DFT results

the Cu(110) surface (film thickness 11.3 Å) was studied in GGA-PBEsol, where its density of states within about 0.2 eV of the Fermi level equals 0.288 states/eV per atom.

Within GGA-PBEsol, the rhombohedral ordered Hf$_{0.5}$Zr$_{0.5}$Se$_{2}$(11$\bar{2}$0) surface (#166) (film thickness 4.9 Å) is found to have a density of states within about 0.2 eV of the Fermi level of 0.249 states/eV per atom.

the orthorhombic Al$_{2}$PtCo(010) surface (#26) (film thickness 20.6 Å) was studied in GGA-PBE, where its density of states within about 0.2 eV of the Fermi level equals 0.692 states/eV per atom.

cubic Fe$_{2}$TaSc (#225) was studied in GGA-PBEsol (remark: doubtful), where its density of states within about 0.2 eV of the Fermi level equals 0.296 states/eV per atom and its mean Fermi velocity equals 2.527 10⁵ m/s.